Simulation summary

Task: estimate the r²SCAN result for the (001) orthorhombic Ca3 Cu1 Rh1 surface [Pmmn] (thickness t = 12.9 Å).
Answer: mean distance to the nearest neighbour 2.752 Å, distance between the film's outermost nuclei 11.69 Å and shortest distance between two atoms 2.447 Å

Task: estimate the r²SCAN result for the (010) surface of Cs2PdBi2 [Cmcm] (7.6 Å film).
Answer: calculated band gap 0.81 eV

Task: estimate the WC result for Fe substituting for Ga (site 8 of 8) in triclinic As3 Ga4 Sb1 [P1] (1 in every 16 substituted) (remark: doubtful: the moment doesn't fit the electron count, so bands are partly filled on this k-mesh).
Answer: net spin moment of the cell 3.68 μB and largest spin moment on one atom 2.964 μB

Task: estimate the rVV10 result for HfTe2Se [Pm].
Answer: mean distance from Te to its 4 nearest neighbours 2.982 Å and mean distance from Se to its 4 nearest neighbours 2.929 Å

Task: estimate the PET-MAD-S 1.6 (machine-learned potential) result for Bi substituting for Pb (site 3 of 3) in monoclinic Pb3 S4 Se1 Sn2 [C2] (1 in every 15 substituted).
Answer: substitution energy 0.83 eV

Q: What does vdW-DF3-opt2 give for the neutral C interstitial in tetragonal Ag1 Au1 Hf1 [I4mm] (27-site supercell)?
A: The density of states within about 0.4 eV of the Fermi level is 0.451 states/eV per atom.

Task: estimate the HSE06 result for As substituting for S (site 1 of 2) in orthorhombic S3 Sc1 U1 [Cmcm] (dopant: As, 5.56%).
Answer: net spin moment of the cell 16.28 μB and largest spin moment on one atom 2.365 μB

Q: What does mBEEF give for CsHSe [P21/m]?
A: The electron effective mass is 0.43 electron masses.

Q: What does r²SCAN give for W substituting for vanadium (next to 4 Al and 8 V) in monoclinic Al3 V5 [C2/m] (1 in every 20 substituted)?
A: The lattice constant a is 5.211 Å, the lattice constant b is 5.211 Å, the lattice constant c is 8.640 Å, the mean distance from the doped site to its 12 nearest neighbours is 2.737 Å and the change in volume per atom is 0.529 %.

Q: What does r²SCAN give for neutral As on the Al site (next to 4 As) in orthorhombic Al1 As1 In1 P1 [Pmm2] (32-site supercell)?
A: The mean outward shift of the defect site's first shell of neighbours is 0.136 Å and the largest shift of a host atom is 0.143 Å.

Task: estimate the N12-SX result for the (11-20) surface plane of rhombohedral CdS (cadmium sulfide) [R3m] (thickness t = 8.2 Å) (remark: doubtful: it includes the strain energy of another functional's geometry).
Answer: surface energy 0.35 J/m²

Task: estimate the r²SCAN result for the (11-20) hexagonal Ag1 C2 Nb4 Sn1 surface [P-6m2] (thickness t = 7.9 Å).
Answer: work function 3.74 eV

Task: estimate the HSE06 result for the (10-11) rhombohedral Cr6 Ti7 surface [R-3m] (thickness t = 4.1 Å).
Answer: density of states within about 0.2 eV of the Fermi level 0.918 states/eV per atom

Task: estimate the PBEsol result for hexagonal Ag1 Ba2 Ga6 Hg3 [P-6m2].
Answer: density 8.566 g/cm³, mean distance to the nearest neighbour 2.899 Å, lattice constant a 5.877 Å, lattice constant c 9.090 Å, mean distance from Ag to its 6 nearest neighbours 2.777 Å and mean distance from Hg to its 6 nearest neighbours 2.856 Å

Task: estimate the r²SCAN result for a neutral vacancy on the Ru sublattice (3-fold site) in orthorhombic B1 Ru1 Ta1 [Pmma] (relative to the pure elements, supercell of 36 atoms).
Answer: formation energy 2.48 eV

Task: estimate the LAK result for monoclinic Si7 Sn1 [P2_1/m].
Answer: density of states within about 0.4 eV of the Fermi level 0.117 states/eV per atom